First-principles data

formula; space group; system; functional; remark; result
CoSnCl5F; P1, #1; under 2 GPa pressure; HSE06 hybrid DFT; -; "longest Co bond length in the first coordination shell 2.464 Å; volumetric change -5.762 %"
scandium molybdenum tin nitride ScMoSnN; P-6m2, #187; -; SevenNet-0 (machine-learned potential); without LO-TO splitting; maximum zone-center phonon frequency (no LO-TO splitting) 431 cm⁻¹
gold rhodium selenide AuRhSe2; R-3m, #166; -; PET-OMat-S (machine-learned potential); -; min. optical phonon freq. at Γ (imag. as negative) 57.99 cm⁻¹
NiGeO3; R-3, #148; -; GGA-PBEsol; -; formation energy from the elements -1.29 eV atom⁻¹
potassium cobalt bismuth oxide K3Co2BiO6; C2/m, #12; -; AM05; not the ground state; "mean density of states in a window of roughly ±0.4 eV centred on EF 0.564 states/eV per atom; electron spin polarization in an energy window around EF -94.63 %; maximum local spin moment 2.579 μ_B"
cesium potassium zinc oxide CsKZnO2; I4mm, #107; -; r2SCAN meta-GGA; -; "mean electronic dielectric constant ε∞ 2.873; orientationally averaged refractive index in the long-wavelength limit 1.695; birefringence Δn (ne − no) 0.114"
Ti3Pt3GeSi2; Imm2; -; r2SCAN meta-GGA; -; V/N 17.1 Å³ per atom
InGaSSe; R3m, #160; -; rev-vdW-DF2; -; "single-crystal elastic constant C13 11.56 GPa; single-crystal elastic constant C33 34.28 GPa; single-crystal elastic constant C44 10.57 GPa; Poisson's ratio (Hill) 0.247"
In3GaP3As; Pm, #6; (001)-plane biaxial strain: -2.25%; HSE06 hybrid DFT; -; V/N 24.2 Å³ per atom
intermetallic La2RhGa; P4/mmm, #123; -; HSE06 hybrid DFT; -; theoretical energy band gap 0.00 eV
MgIn2SeS3; P1, #1; -; HSE06 hybrid DFT; doubtful: it includes the strain energy of another functional's geometry; MgIn2Se4–MgIn2S4 mixing energy (I-4 endmembers as reference) 1.705 meV/atom
MgCd3S4; P3m1; -; HSE06 hybrid DFT; -; theoretical energy band gap 2.52 eV
TlTeS; P1; -; r2SCAN meta-GGA; doubtful; "mean electronic dielectric constant ε∞ 10.12; orientationally averaged refractive index in the long-wavelength limit 3.181"
intermetallic AgLaPtAu; R3m, #160; -; GGA-PBEsol; without LO-TO splitting; maximum zone-center phonon frequency (no LO-TO splitting) 175 cm⁻¹
Sb4Se3; Pnma, #62; under 1 GPa pressure; TASK; -; theoretical lowest direct band-gap energy E_dir 1.590 eV
Rh3AsP; I212121, #24; +2.4% biaxial strain parallel to (100), zero out-of-plane strain; r2SCAN meta-GGA; -; min. optical phonon freq. at Γ (imag. as negative) -64.97 cm⁻¹